Computed values

According to harmonic transition-state theory on RPBE//rev-vdW-DF2, the reaction Ru(MeCp)* + H* → Ru* + MeCpH* on Ru(0001) (MeCpH: 1-methylcyclopentadiene) (remark: the path may rise further; only an estimate, as no saddle converged) has a log10 of the forward rate constant in s⁻¹ (200 °C, per site at unit coverages) of -9.7, a log10 of the forward rate constant in s⁻¹ (300 °C, per site at unit coverages) of -6.2, a log10 of the forward rate constant in s⁻¹ (400 °C, per site at unit coverages) of -3.7 and a log10 of the backward rate constant in s⁻¹ (300 °C, per site at unit coverages) of 7.2.

At the r²SCAN ΔSCF on r²SCAN+rVV10 geometries level, a Cl atom (bonded to Ti of the surface) of reacted Si(nPr)Cl3 (split into C3H7Cl2Si (on Ti) and Cl (on Ti)) on clean TiN(100) surface (surface coverage 0.86 nm⁻²) (remark: its lab check passed, but had no case like this; other products may be lower) shows a core-level Cl 2p3/2 binding energy (from the Fermi level, calibrated to one measured line) of 198.11 eV.

At the ωB97M-V//ωB97X-D3(BJ) level, the gas-phase ion-pair formation e⁻ + AlCpH2 → AlH2⁺ + Cp⁻ + e⁻ (remark: not checked against measurements) shows a thermochemical threshold energy at 0 K of 8.68 eV.

According to HISS, substitutional N on the O site in amorphous In-Ga-O (In:Ga = 1:2) (mean over sites, E_F = E_CBM, vs. ½N₂ and ½O₂) (remark: a learned potential made the glass; not checked against measurements, and a related check on crystals missed) has a formation energy (charge +1) of 6.29 eV and a formation energy (charge -1) of 3.37 eV.

According to PBEsol on r²SCAN geometries, interstitial Mo in amorphous Nb₂O₅ (net charge +6, mean of the cells) (remark: not checked against measurements; a learned potential made the glass; a saddle is unconfirmed; a lower path may be missing) has a barrier to migrate 10 Å from its lowest site of 3.99 eV.

According to HSE06 on r²SCAN geometries, a Zn atom (bonded to 4 O; 2.35 Å from the defect) at interstitial H (charge +1; as a hydroxyl; nearest metals Zn at 2.3 Å, Zn at 2.6 Å, Zn at 2.7 Å, In at 2.8 Å and In at 2.8 Å) in amorphous oxide with a metal composition of In:Ga:Zn = 4:2:3 (remark: such values missed their lab check; a learned potential made the glass) has a quadrupole coupling C_Q of ⁶⁷Zn of -13.9 MHz.

According to HSE06 on r²SCAN+rVV10 geometries, a free-standing (001) film of 2 cation layers cut from monoclinic (P21/c) HfO2 (bare) (remark: not checked against measurements; it may have no barrier to the lower form; only metastable; the k-mesh can miss a band edge) has an ionisation energy (face with the higher vacuum level) of 7.94 eV, an ionisation energy (face with the lower vacuum level) of 7.94 eV, an electron affinity (face with the higher vacuum level) of 3.08 eV, an electron affinity (face with the lower vacuum level) of 3.07 eV and a theoretical band gap (counting any surface states) of 4.86 eV.

At the r²SCAN ΔSCF on r²SCAN+rVV10 geometries level, a surface Si atom (bonded to 4 Ni, and to O of the adsorbate; level with the adsorbate-free surface's top heavy atom) beside intact adsorbed O2 on clean NiSi(010) surface (indexed in Pnma with b as the shortest axis) (surface coverage 0.89 nm⁻²) (remark: its lab check passed, but had no case like this; the thin slab distorts; the surface is metastable, as it has a lower form; at best metastable, as a reacted form is lower) shows a core-level Si 2p3/2 binding energy (from the Fermi level, calibrated to one measured line) of 99.61 eV, a core-level Si 2p3/2 binding-energy shift (relative to the substrate's own line) of 0.05 eV, an initial-state part of the Si 2p3/2 shift (relative to the substrate's own line) of -0.08 eV and a final-state (screening) part of the Si 2p3/2 shift (relative to the substrate's own line) of 0.13 eV.

At the rev-vdW-DF2 level, the reaction CH3OH* + Cl* → CH3O* + HCl* on Ni(111) shows a O-H distance in the transition state (breaking bond) of 1.92 Å, a H-Cl distance in the transition state (forming bond) of 1.32 Å, a magnitude of the transition state's imaginary frequency (rigid slab) of 130 cm-1, a net Bader charge on the adsorbate in the transition state of -0.54 e and a zero-point correction to the forward barrier of -0.14 eV.

According to DFT (r2SCAN), complex of one oxygen vacancy and 2 hydrogen atoms near the a-Al₂O₃/a-InGa₃Zn₂O₈ interface (in the amorphous InGa₃Zn₂O₈, 1.1 Å away from interface 1) (remark: one site in one model; a lower structure may be missing; includes a wider rearrangement of the stack; not checked against measurements) has a binding energy (positive if bound) relative to 2 separate atoms of interstitial H 5.5 Å into the amorphous InGa3Zn2O8 (Fermi level at the CBM of amorphous InGa3Zn2O8) of -0.88 eV.

At the LAK on r²SCAN geometries level, an In atom (bonded to 6 O; 2.96 Å from the defect) at interstitial H (charge -1; as a hydroxyl; nearest metals Zn at 2.6 Å, In at 2.6 Å, Zn at 3.0 Å, In at 3.0 Å and In at 3.2 Å) in amorphous In-Ga-Zn oxide (In:Ga:Zn = 5:1:3) (remark: such values missed their lab check, which had only other elements; a learned potential made the glass; it may ionize in a larger cell; metals trap two of the electrons, and in HSE06 such forms are almost never as stable as charge +1; includes a lasting rearrangement of the glass) shows a quadrupole coupling C_Q of ¹¹⁵In of 265 MHz.

According to RPBE//rev-vdW-DF2, the reaction BH3* → BH2* + H* on Rh(111) precovered with 7.0 Cl per nm² (1.01 nm² cell) (remark: any barrier to entering the layer is left out) has an energy of the transition state relative to the gas-phase reactant of -0.69 eV.

According to PBE0-D3(BJ)//ωB97X-D3(BJ), the gas-phase oxidative addition Rh(C2H4)2(acac) + H2 → RhH2(C2H4)2(acac) (acac: acetylacetonate) (remark: the same calculation in ωB97M-V missed its lab check on transition metals' reaction enthalpies) has a reaction enthalpy at 298 K of 32.6 kJ/mol.

According to ωB97M-V/SMD//B3LYP-D4 with no outer waters, the complexation reaction [Ge(HO₂)(OH)₃(H₂O)] + H₂O₂ ⇌ [Ge(HO₂)₂(OH)₂(H₂O)] + H₂O in aqueous medium (ligand, in any protonation state: peroxide) (remark: not checked against measurements, and ωB97M-V/SMD's mean absolute error on binding constants is 8.1 log units) has a log10 of the equilibrium constant at 25 °C of -3.3 and a standard Gibbs energy of reaction at 25 °C of 18.6 kJ/mol.

At the optB88-vdW//rev-vdW-DF2 level, the H-transfer step from adsorbed HN(CH₃)₂ to the Mo(321) surface, HN(CH₃)₂* → N(CH₃)₂* + H* (remark: not checked against measurements) shows a reaction energy (each species adsorbed separately) of -1.21 eV.

At the HSE06 on r²SCAN geometries level, an O atom (bonded to 4 Zn; 3.08 Å from the defect) at interstitial H (charge -1; as H on metal; nearest metals Zn at 1.6 Å, Zn at 1.8 Å, Zn at 1.9 Å, Zn at 3.3 Å and Zn at 3.4 Å) in amorphous oxide of Ga and Zn in the atomic ratio 1:5 (remark: such values missed their lab check; a learned potential made the glass; usually not the lowest form at this charge) shows a quadrupole coupling C_Q of ¹⁷O of 1.56 MHz.

At the DFT (r2SCAN) level, a Ga atom (neighbours O at 1.86, 1.88 and 1.88 Å; H at 1.57 Å; nearest metal Zn at 2.96 Å; 1.57 Å from the defect) at an O vacancy holding one H (charge 0; as H on metal; the missing O was bonded to 2 Ga and 2 Zn; nearest metals Ga at 1.7 Å, Zn at 2.5 Å, Ga at 2.9 Å, In at 3.3 Å and Zn at 3.5 Å) in amorphous InGaZnO4 of low density (5.24 g/cm³) (remark: not checked against measurements; a learned potential made the glass; this method's Ga and In couplings were 30 to 70% too small in two measured radicals; the isotropic part lacks core polarization; this form is never the stable one in HSE06) shows an isotropic ⁶⁹Ga hyperfine coupling of 57.4 MHz, a principal ⁶⁹Ga hyperfine value (smallest in size) of 54.1 MHz, a principal ⁶⁹Ga hyperfine value (middle in size) of 54.3 MHz and a principal ⁶⁹Ga hyperfine value (largest in size) of 63.7 MHz.

At the r²SCAN+rVV10 level, the reaction MoOCl4 → MoOCl3* + Cl* (dissociative adsorption) on bare Cu(111) surface (0.88 nm² slab cell) (remark: the saddle covers only a later part of the step) shows a Bader charge of the reacting Mo atom at the transition state of 1.85 e and a Bader charge of the reacting Cl atom at the transition state of -0.56 e.

At the DFT (r2SCAN) level, t-ZrO₂:Yb (P42/nmc) with 6.25% Yb on the cation sublattice and 1.56% charge-compensating V_O on the O sublattice (zero pressure, one Zr₃₀Yb₂O₆₃ SQS) (remark: the same calculation in r2SCAN+rVV10 missed its lab check) shows a mean static permittivity (at fixed strain) of 46.3, a lowest principal static permittivity (at fixed strain) of 20.3, a middle principal static permittivity (at fixed strain) of 57.5 and a highest principal static permittivity (at fixed strain) of 61.1.

At the DFT (r2SCAN) level, t-Hf₀.₅Zr₀.₅O₂:Sc (P42/nmc) with 6.25% Sc on the cation sublattice and 1.56% charge-compensating V_O on the O sublattice (in-plane lattice fixed to the polar phase's (111) plane at -2% biaxial strain, most stable orientation of this phase, one Hf₁₅Zr₁₅Sc₂O₆₃ special quasirandom structure) (remark: not checked against measurements; the tetragonal cell is distorted, and is tetragonal only on average) shows a theoretical band gap (counting any defect levels) of 4.33 eV.

At the DD-PBE0 on r²SCAN+rVV10 geometries level, TiO₂ anatase ((100) epilayer, biaxial strain +2%, SG Imma) (remark: not checked against measurements) shows a theoretical band gap of 3.54 eV.

According to r²SCAN + Boltzmann transport with a constant relaxation time, tetragonal BaPdSn₃ [I4mm] (crystal structure from r2SCAN) (remark: this method missed its lab check on Hall coefficients for a constant mean free path; a component's sign depends on the scattering that is assumed) has an ordinary weak-field Hall coefficient at 295 K (negative if electron-like) (field along a) of 2.99 ×10⁻¹⁰ m³/C, an ordinary weak-field Hall coefficient at 295 K (negative if electron-like) (field along c) of 5.75 ×10⁻¹⁰ m³/C and an ordinary weak-field Hall coefficient at 295 K (negative if electron-like) (averaged over directions) of 3.91 ×10⁻¹⁰ m³/C.

According to PBE0-D3(BJ), gaseous Cu(guan)2 (guan: N,N'-diisopropyl-2-dimethylamidoguanidinato) has a dipole moment of 0.45 D, a HOMO energy of -5.51 eV, a theoretical HOMO-LUMO gap of 4.52 eV, a zero-point energy of 1522.2 kJ/mol, a standard entropy at 298 K of 834 J/(mol K) and a harmonic wavenumber of the strongest infrared band of 1589 cm-1.

At the scalar-relativistic Hartree-Fock level, the V + W system (two neutral atoms in free space) (lowest state found, referenced to the free atoms) (remark: not checked against measurements) shows an interaction energy (0.3 Å apart) of 9479.3 eV, an interaction energy (0.35 Å apart) of 6320.0 eV, an interaction energy (0.4 Å apart) of 4304.9 eV, an interaction energy (0.45 Å apart) of 2999.9 eV, an interaction energy (0.5 Å apart) of 2144.9 eV and an interaction energy (0.6 Å apart) of 1168.0 eV.